Simulation summary

LAK on r2SCAN geometries run on a-InGaZnO (In:Ga:Zn = 1:4:1), O atom (of those within 4 Å) whose 1s level changes most at an O vacancy (charge 0) (remark: such values missed their lab check; a learned potential made the glass; some sites may ionize in a larger cell; some sites include a lasting rearrangement of the glass) finished: size of the quadrupole coupling C_Q of ¹⁷O (mean over 32 sites) = 4.22 MHz, size of the quadrupole coupling C_Q of ¹⁷O (lowest of 32 sites) = 0.85 MHz, size of the quadrupole coupling C_Q of ¹⁷O (highest of 32 sites) = 6.75 MHz, scatter (1σ) of the size of the quadrupole coupling C_Q of ¹⁷O (over 32 sites) = 1.35 MHz, size of the quadrupole coupling C_Q of ¹⁷O (mean over the 8 sites where it's bonded to 3 Ga) = 4.76 MHz, size of the quadrupole coupling C_Q of ¹⁷O (mean over the 8 sites where it's bonded to 1 In and 2 Ga) = 4.75 MHz